First-principles data

According to r2SCAN molecular dynamics, the recoil ejection of Ti from the surface of bare rutile-type TiO2(110) (outward normal impulse on the titanium atom, bound to the surface via 5 oxygen neighbors and recessed 1.44 Å from the highest atom, recoil energy 27.24 eV, one trajectory in a 1.15 nm² cell at 0 K) has a force pulling the Ti back (at 5.21 fs) of 4.10 eV/Å, a force pulling the Ti back (at 10.64 fs) of 6.84 eV/Å, a force pulling the Ti back (at 15.49 fs) of 9.54 eV/Å, a force pulling the Ti back (at 22.06 fs) of 8.73 eV/Å, a force pulling the Ti back (at 28.35 fs) of 5.59 eV/Å and a force pulling the Ti back (at 36.95 fs) of 5.32 eV/Å.